First-principles data

HSE06 gives Zn$_{6}$AlGa$_{3}$O$_{12}$ [Pm, No. 6] (remark: doubtful: it includes the strain energy of another functional's geometry) a mixing enthalpy with respect to R3m Zn$_{3}$Ga$_{2}$O$_{6}$ and R3m Zn$_{3}$Al$_{2}$O$_{6}$ of 14.62 meV/atom.